We ran r2SCAN+rVV10 on the BiLiO2(001) surface (P4/nmm) and found that its surface energy per unit area is 0.21 J m-2.
We ran r2SCAN on Ni5B3 (Cmcm) and found that its cell volume per atom is 8.7 Å³ per atom.